Computed values

When Al2CaK4H12 (No. 166) is calculated with r2SCAN meta-GGA, the total magnetic moment per atom is 0.0 Bohr magnetons per atom.

When Mn3AlB4 (Pmmm) is calculated with r2SCAN meta-GGA, the volumetric mass density is 5.47 g/cm³, the E_compound − E_competing phases is -9 meV atom⁻¹, the cohesive energy is 5.14 eV per atom and the Fermi-level density of states is 0.31 per eV per atom.

We ran r2SCAN meta-GGA on VSrO3 (No. 194) and found that its K0 is 171 GPa.

When V3Al4MgB4O16 (No. 6) is calculated with r²SCAN+U, the K0 is 187 GPa.

We ran r²SCAN+U on CrAl3O6 (No. 155) and found that its E_f is -3.1 eV per atom.

We ran r²SCAN+U+rVV10 on CrInBr7 (No. 2) and found that its calculated min. direct gap is 1.87 eV.

We ran r2SCAN meta-GGA on Mn8VTa3 (No. 156) and found that its K0 is 125 GPa.

We ran HSE06 hybrid DFT on Fe2W2O9 (C2/c) and found that its E_f is -1.9 eV per atom.

We ran r²SCAN+U on MoFe3O6 (No. 2) and found that its stabilization energy of the most stable spin configuration found, collinear or not, relative to the trial's own configuration is 0.0 meV per magnetic atom, its frozen-geometry noncollinear (NCL) energy gain is 0.0 meV per magnetic atom, its noncollinear (NCL) energy gain ΔE vs. the lowest collinear (CL) state is 0.0 meV per magnetic atom, its E(lowest coplanar or collinear) − E(noncoplanar) is 0.0 meV per magnetic atom, its EFM − E_min (minimum over collinear and non-collinear orders) is 252 meV per magnetic atom and its magnetization allowing for noncollinear spins is 0.22 T.

When LaMn4Al8 (I4/mmm) is calculated with r2SCAN meta-GGA, the modulus of elasticity in shear is 73 GPa and the tensile modulus is 172 GPa.

We ran r2SCAN meta-GGA on CuAsO3 (No. 52) and found that its K0 is 15 GPa.

When WTi2CoN5 (No. 8) is calculated with HSE06 hybrid DFT, the volumetric mass density is 7.44 g/cm³.

When LaNbO3 (Pnma) (double counting: following, bands: r2scan, kelvin: 600) is calculated with r²SCAN+DMFT at 600 K, the magnetic-ion share of the DMFT DOS at the gap edge where that share is smaller (0 if gapless or if a wide band sets the gap) is 0.00 %.

When Bi2NbO5 (P2) is calculated with r²SCAN+rVV10, the volume is 15 Å³ per atom.

We ran r²SCAN+rVV10 on Zr(HPO4)F2 (P-1) and found that its total magnetic moment per atom is 0.0 Bohr magnetons per atom.

When VScO4 (No. 4) is calculated with r2SCAN meta-GGA, the modulus of elasticity in shear is 69 GPa and the tensile modulus is 179 GPa.